DFT results

When the Li–Mg complex (Li_{Ga}–Mg_{Ga}) in GaN (total spin moment of 1 μB in the 0 charge state and 2 μB in the -1 charge state, with a metastable structure in the -1 charge state) is calculated with r²SCAN + one-dimensional multiphonon theory with HSE06 coupling (remark: the spin is unsure; from an extrapolated curve; other routes probably dominate; such values missed their lab check badly, and real capture can be far faster), the σp(T = 300 K) for direct multiphonon capture of a hole at a defect of charge -1 is 7.7e-19 cm².

We ran HISS + one-dimensional multiphonon theory with HSE06 coupling on the S–Li complex (S_{O}–Li_{i}) in alpha-quartz SiO2 (μ_tot(q = +1) = 0 μB, μ_tot(q = 0) = 1 μB) (remark: one charge is never the lowest (negative U); the pair isn't bound at some charges; one vibration describes it poorly; from an extrapolated curve; other routes probably dominate; such values missed their lab check badly, and real capture can be far faster) and found that its direct MPE electron capture cross section at 300 K (initial charge +1) is 1e-24 cm².

When the Mg–C complex (Mg_{Si}–C_{i}) in 4H-SiC (P63mc, No. 186) (cubic-like Si lattice site (k), N↑ − N↓ = 0 at charge +2 and 1 at charge +1 (moments in μB), local-minimum but not lowest-energy structure at charge +1) is calculated with HISS + one-dimensional multiphonon theory with HSE06 coupling (remark: the same atoms are lower as another defect; such values missed their lab check badly, and real capture can be far faster), the σp(T = 300 K) for direct multiphonon capture of a hole at a defect of charge +1 is 3.6e-19 cm².

When the Ga–Ni complex (Ga_{Si}–Ni_{i}) in Si (μ_tot(q = 0) = 1 μB, μ_tot(q = -1) = 0 μB) is calculated with r²SCAN + one-dimensional multiphonon theory with HSE06 coupling (remark: other routes probably dominate; depends on where the coupling is taken; such values missed their lab check badly, and real capture can be far faster), the direct MPE electron capture cross section at 300 K (initial charge 0) is 3e-21 cm².

We ran HISS + one-dimensional multiphonon theory with HSE06 coupling on the Ag–vacancy complex (Ag_{Zn}–V_{Zn}) in ZnO (μ_tot(q = +1) = 2 μB, μ_tot(q = 0) = 1 μB) (remark: the spin is unsure; a lower electronic state was found; near or past the s-wave limit, so it only shows fast capture; such values missed their lab check badly, and real capture can be far faster) and found that its σp(T = 300 K) for direct multiphonon capture of a hole at a defect of charge 0 is 2.5e-14 cm².

We ran DD-r²SCAN + one-dimensional multiphonon theory with HSE06 coupling on Re on the Al site (Re_{Al}) in AlN (total spin moment of 4 μB in the 0 charge state and 5 μB in the -1 charge state, with a metastable structure in the 0 charge state) (remark: such values missed their lab check badly, and real capture can be far faster) and found that its direct MPE electron capture cross section at 300 K (initial charge 0) is 1.5e-18 cm².

When Sr on Hf's site next to a vacancy of O in monoclinic HfO2 (P21/c) (on the O site with 3 Hf neighbours at a mean 2.08 Å, net spin 0 μB at charge +2 and 1 μB at charge +1, in a metastable form at charge +1) is calculated with HSE06 + one-dimensional multiphonon theory (remark: one charge is never the lowest (negative U); the carrier changes its orbital on the way; from an extrapolated curve; other routes probably dominate; such values missed their lab check badly, and real capture can be far faster), the direct MPE electron capture cross section at 300 K (initial charge +2) is 3.5e-15 cm², the direct MPE electron capture cross section at 150 K (initial charge +2) is 4e-15 cm², the direct MPE electron capture cross section at 450 K (initial charge +2) is 3.2e-15 cm², the direct multiphonon electron capture coefficient at 300 K for the defect in charge state +2 is 3.2e-08 cm³/s and the apparent activation energy for thermally activated electron capture, from σn(T) near 300 K, capture at charge +2 is 0.00 eV.

We ran DD-r²SCAN + one-dimensional multiphonon theory with HSE06 coupling on Se on As's site next to a vacancy of As in zinc-blende GaAs (F-43m) (net spin 0 μB at charge 0 and 1 μB at charge -1) (remark: one charge is never the lowest (negative U); the same atoms are lower as another defect; it has rearranged away from the named sites; one vibration describes it poorly; depends on where the coupling is taken; such values missed their lab check badly, and real capture can be far faster) and found that its direct MPE electron capture cross section at 300 K (initial charge 0) is 1.2e-20 cm².

When Te on O's site in bixbyite In2O3 (Ia-3) (net spin 1 μB at charge +3 and 0 μB at charge +2, in a metastable form at charge +2) is calculated with r²SCAN + one-dimensional multiphonon theory with HSE06 coupling (remark: it has rearranged away from the named sites; one charge is never the lowest (negative U); from an extrapolated curve; such values missed their lab check badly, and real capture can be far faster), the direct MPE electron capture cross section at 300 K (initial charge +3) is 2.7e-14 cm².

We ran HISS + one-dimensional multiphonon theory with HSE06 coupling on N at an interstitial site (N_{i}) in ordered Hf0.5Zr0.5O2 (Pc, No. 7) (total spin moment of 1 μB in the +2 charge state and 0 μB in the +1 charge state, with a metastable structure in the +1 charge state) (remark: from an extrapolated curve; other routes probably dominate; such values missed their lab check badly, and real capture can be far faster) and found that its direct MPE electron capture cross section at 300 K (initial charge +2) is 9.1e-23 cm².

We ran r²SCAN + one-dimensional multiphonon theory with HSE06 coupling on Mo on the Ge site (Mo_{Ge}) in argutite (GeO2) (μ_tot(q = +1) = 1 μB, μ_tot(q = 0) = 2 μB) (remark: other routes probably dominate; such values missed their lab check badly, and real capture can be far faster) and found that its direct MPE electron capture cross section at 300 K (initial charge +1) is 1.3e-22 cm².